{"formula": "monolayer α-In2Se3-type AlGaSe3 whose planes run Se, Al, Se, Ga, Se from the bottom", "case": "the polar form is the one with its fourfold metal below, uniform polarization reversal at fixed lattice", "xc": "HSE06 on r²SCAN+rVV10 geometries", "remark": "not checked against measurements; not at this method's own saddle", "polarization reversal barrier out of the polar state [meV per 5-atom cell]": -4.33}